Within LAK on r²SCAN geometries, an O atom (bonded to 2 In and 1 Ga; 3.13 Å from the defect) at an O vacancy (charge +2; the missing O was bonded to 1 In, 1 Ga and 1 Zn; nearest metals Zn at 2.2 Å, Ga at 2.5 Å, In at 2.7 Å, Ga at 3.2 Å and In at 3.4 Å) in a-InGaZnO4 (cooling rate 3 K/ps) (remark: such values missed their lab check; a learned potential made the glass) is found to have a ¹⁷O NMR quadrupolar coupling parameter C_Q of 4.74 MHz.
An O atom (bonded to 3 In and 1 Zn; 3.89 Å from the defect) at an O vacancy holding two H (charge 0; as two H on metals; the missing O was bonded to 1 In and 2 Zn; nearest metals Zn at 2.2 Å, In at 2.2 Å, Zn at 2.4 Å, In at 2.9 Å and Zn at 3.2 Å) in non-crystalline In–Ga–Zn oxide with [In]:[Ga]:[Zn] = 2:1:3 was studied in r²SCAN (remark: such values missed their lab check; a learned potential made the glass; the sign means little, as η is near 1), where its ¹⁷O NMR quadrupolar coupling parameter C_Q equals 2.50 MHz and its EFG asymmetry parameter η equals 0.96.